crystal	space group	case	method	calculated band gap [eV]
orthorhombic WSeTe	Pnma, no. 62	two-dimensional crystal, 2 layers thick	DFT-LDA	1.0
(112̄0)-oriented trigonal Mg₃SSeTe surface	P3m1, no. 156	thickness t = 6.4 Å	GGA-PBEsol	2.3